First-principles data

Compound, Space group, System, Method, Remark, Result
(110)-oriented SrCaMgAsSb surface, Cmc21, film thickness 8.7 Å, revTPSS, doubtful: it includes the strain energy of another functional's geometry, γ_surf 0.90 J m-2
In4Se3S2, C2/m, "Sb substituting for Se (5-fold site), 16.7% Sb", DFT-r2SCAN, -, density of electronic states g(E) within roughly 0.4 eV on either side of the Fermi level 0.221 states/eV per atom